vdW-DF2 gives HgPb3Se2Te2 [Cmmm] ((010)-plane biaxial strain: +2.4%) a ⟨σ_∥⟩ (tension positive) of 1.798 GPa.
OFR2 predicts that La2SbSe [Fd-3m] ((001)-plane biaxial strain: -1.2%) has a computed electronic band gap of 0.0 eV.